Zr2InN in Cmcm, No. 63 | r2SCAN+SOC | density of electronic states g(E) within roughly 0.2 eV on either side of the Fermi level 0.536 states/eV per atom
Co8Au in I4/mmm, (001) surface, 5.3 Å film | HSE06 | calculated band-gap energy 0.00 eV
NaLiZnTe2 in P3m1, No. 156, (11-20) surface plane, t_film = 13.3 Å | PBEsol | electron affinity (EA) 3.24 eV
Pb3S2Te in P-1, No. 2, neutral lead monovacancy (next to 3 S and 3 Te), 24-atom simulation cell, with respect to the elemental phases | PBEsol | formation energy 2.01 eV
YCuSi in P4/nmm, No. 129, lead atom occupying a silicon lattice site, 1 out of 8 | LDA | density of electronic states g(E) within roughly 0.4 eV on either side of the Fermi level 0.382 states/eV per atom
CoTeI in C2/m, sheet, 1 layer | r2SCAN+rVV10 | electron affinity (EA) 4.22 eV
Hf2TiPt9 in P4/mmm, No. 123, neutral hafnium monovacancy, 48-atom simulation cell, with respect to the elemental phases | PBEsol (remark: doubtful) | formation energy 3.88 eV
Hf4Co7Ge6 in Im-3m, Sn substituting for Co (6-fold site), 1 in 14 | PET-OMat-S (machine-learned potential) | energy of substitution 3.25 eV
Mg6W3O14N in P1, No. 1, pair in the far arrangement | optB86b-vdW | net μ_spin per cell 2 μB | highest spin moment of any atom 0.507 μB
Cu2Al3 in P-3m1, Na substituting for Al (11-fold site), 1 in 27 | r²SCAN (remark: doubtful) | energy of substitution 0.87 eV
Y6ZnTe2 in P-62m, No. 189, sulfur atom occupying a tellurium lattice site, 1 out of 6 | HSE06 | density of electronic states g(E) within roughly 0.4 eV on either side of the Fermi level 0.916 states/eV per atom
ScPt5Pd2 in I4/mmm, No. 139 | HISS | density of electronic states g(E) within roughly 0.4 eV on either side of the Fermi level 0.615 states/eV per atom
ordered SnGe0.5Si1.5N4 in C2/m, No. 12, lead atom occupying a germanium lattice site, 1 out of 4 | HSE06 | calculated maximum gap around the Fermi energy 2.142 eV | calculated HOMO-LUMO energy gap ΔEHL 2.142 eV
CoPtGe2 in P2_1/m, No. 11, iron atom occupying a cobalt lattice site, 1 out of 8 | HSE06 | density of electronic states g(E) within roughly 0.4 eV on either side of the Fermi level 0.154 states/eV per atom
AsP, isolated sheet | r2SCAN+D3(BJ) | ionisation energy 6.02 eV
YSc4 in I4/m, No. 87 | LDA | B0 57 GPa
ZrTaSn2S8 in P2/m, No. 10, neutral tin self-interstitial, 24-atom simulation cell | rev-vdW-DF2 | density of electronic states g(E) within roughly 0.4 eV on either side of the Fermi level 0.293 states/eV per atom
Mg3MoN4 in C2/m, No. 12 | HISS | calculated band-gap energy 3.44 eV
TaRh2Ni in P4/mmm, No. 123 | PBEsol | density of electronic states g(E) within roughly 0.4 eV on either side of the Fermi level 0.666 states/eV per atom
LaMnFeSi2 in I-4m2, No. 119, (100) surface plane, t_film = 4.0 Å | PBEsol (remark: doubtful) | density of electronic states g(E) within roughly 0.2 eV on either side of the Fermi level 1.070 states/eV per atom
SnWMoS6, neutral sulfur monovacancy (next to 1 Mo and 2 Sn) in a sheet, 27-atom simulation cell | HSE06 (remark: doubtful: the moment doesn't fit the electron count, so bands are partly filled on this k-mesh) | calculated HOMO-LUMO energy gap ΔEHL 0.000 eV | net μ_spin per cell 1.5 μB | highest spin moment of any atom 1.070 μB
ordered Cd0.25Zn0.375Hg0.375S0.25Te0.75 in C2, No. 5 | SevenNet-0 (machine-learned potential) | GH 11.17 GPa | E_VRH 30.51 GPa | frequency of the highest optical mode at Γ in the computed cell 238.6 cm^-1 | mixing energy relative to CdHg3STe3 and CdZn3STe3 in the Pmm2 structure 2.248 meV per atom | Poisson's ratio (Hill) 0.366 | polycrystalline longitudinal sound velocity 2.928 km/s
Mg4Ag3 in I4/mmm, (100) surface, 8.3 Å film | MS-PBEl | calculated band-gap energy 0.00 eV
NiSn in P6/mmm, No. 191, (10-11) surface plane, t_film = 8.3 Å | HSE06 | work function Φ 4.68 eV
Ni3AuInBi in P3m1, No. 156, (11-20) surface plane, t_film = 8.8 Å | SevenNet-0 (machine-learned potential) | surface energy 0.56 J/m²
SrLaNiO4 in I4mm, No. 107, (100) surface plane, t_film = 3.8 Å | HSE06 (remark: doubtful: it includes the strain energy of another functional's geometry) | surface energy 0.86 J/m²
YCo4Al in P-6m2, No. 187, rhodium atom occupying a cobalt lattice site (6-fold site), 1 out of 24 | r²SCAN | a-axis length 5.039 Å | cell length c 3.926 Å | ⟨dNN⟩ (dopant site, 6-fold coordination) 2.490 Å | lattice volume change on a per-atom basis 0.883 %
In4SnTe5 in I4/mmm, No. 139, (100) surface plane, t_film = 6.6 Å | PBEsol | density of electronic states g(E) within roughly 0.2 eV on either side of the Fermi level 0.520 states/eV per atom
β-tin tetraborate, zinc atom occupying a boron lattice site (site 1 of 2), 1 out of 16 | SevenNet-0 (machine-learned potential) | energy of substitution 3.61 eV
Y3Cu2 in Cmmm, No. 65, (100) surface plane, t_film = 4.4 Å | PBEsol | density of electronic states g(E) within roughly 0.2 eV on either side of the Fermi level 1.418 states/eV per atom
Ir5Pt3Ni2 in Cm | SevenNet-l3i5 (machine-learned potential) | E_form 0.06 eV/atom
Ti2VAu in P4/mmm, No. 123 | PBEsol | density of electronic states g(E) within roughly 0.4 eV on either side of the Fermi level 1.149 states/eV per atom